{"compound": "reaction Ru(CH2CHCHCH2)(PhEt)* → Ru(cyclo[C(CHCH3)CHCHCHCHCH])(CH2CHCHCH2)* + H* on Ru(10-11)", "system": "PhEt: ethylbenzene", "method": "harmonic transition-state theory on rev-vdW-DF2", "remark": "this method missed its lab check on barriers; the barrier may be far too high, as the path may not begin at the reactant's lowest pose", "decadic logarithm of the forward rate coefficient in s⁻¹ at 200 °C": 5.6, "decadic logarithm of the forward rate coefficient in s⁻¹ at 300 °C": 6.9, "decadic logarithm of the forward rate coefficient in s⁻¹ at 400 °C": 7.8, "log10 of the reactive sticking probability at 300 °C": 0.0}
{"compound": "decomposition CH3O* → CH3* + O* over Al-terminated γ-TiAl(110)", "method": "harmonic transition-state theory on r2SCAN+rVV10//rev-vdW-DF2", "remark": "the same calculation in rev-vdW-DF2 missed its lab check on barriers; the energy of spin polarization is rev-vdW-DF2's; the program warned about an electronic state; the slab's lower magnetic state isn't used", "decadic logarithm of the forward rate coefficient in s⁻¹ at 200 °C": 1.6, "decadic logarithm of the forward rate coefficient in s⁻¹ at 300 °C": 3.8, "decadic logarithm of the forward rate coefficient in s⁻¹ at 400 °C": 5.3}
{"compound": "scission of surface-bound Mo(CO)3 into surface-bound Mo(CO)2 and CO on Mo(110)", "method": "harmonic transition-state theory on RPBE//rev-vdW-DF2", "decadic logarithm of the forward rate coefficient in s⁻¹ at 200 °C": 10.2, "decadic logarithm of the forward rate coefficient in s⁻¹ at 300 °C": 10.7, "decadic logarithm of the forward rate coefficient in s⁻¹ at 400 °C": 11.1, "log10 of the reverse reaction rate per site in s⁻¹ at unit coverages and 300 °C": 12.2}
{"compound": "decomposition of an adsorbed C6 chain to adsorbed CCCCC and a carbon adatom on the (211) surface of iridium", "system": "chain-C6: a chain of bare carbon atoms", "method": "harmonic transition-state theory on rev-vdW-DF2", "remark": "this method missed its lab check on barriers; a much lower path may exist", "decadic logarithm of the forward rate coefficient in s⁻¹ at 200 °C": 0.8, "decadic logarithm of the forward rate coefficient in s⁻¹ at 300 °C": 3.2, "decadic logarithm of the forward rate coefficient in s⁻¹ at 400 °C": 4.8, "log10 of the reverse reaction rate per site in s⁻¹ at unit coverages and 300 °C": -0.8}